| formula | system | theory | number of gauche bonds in the tails [per cell] | mean number of bonds to the surface [per molecule] | mean bond length from the molecule's C to the surface's Cu [Å] |
|---|---|---|---|---|---|
| adsorbate-free Cu(111) surface | ordered monolayer of the alkyne C12H5F17 (R-C≡CH → RCC* + ½ H2, R = 1H,1H,2H,2H-perfluorodecyl), 3.04 molecules per nm², 1 per cell | rev-vdW-DF2 | 0 | 5 | 2.19 |